First-principles data

According to HSE06, platinum substituting for aluminum in aluminum nitride (AlN) (charge +1, spin 1, about C3v symmetry, nucleus: Al with 4 N at 1.88 to 1.94 Å, 3.22 Å from the atom with the most spin, mean of 3 alike) (remark: the isotropic part lacks core polarization) has an isotropic ²⁷Al HFCC of 4.00 MHz and an axial part b of the aluminum-27 hyperfine interaction (A∥ = A_iso + 2b) of 0.55 MHz.

According to PBEsol on HSE06 geometries, Rh on Al's site in α-Al2O3 in R-3c (charge +1, spin 1/2, about C1 symmetry, nucleus: Al with 6 O at 1.83 to 2.01 Å, 2.84 Å from the atom with the most spin) (remark: the isotropic part lacks core polarization) has an isotropic ²⁷Al HFCC of 6.22 MHz and an axial part b of the aluminum-27 hyperfine interaction (A∥ = A_iso + 2b) of 1.08 MHz.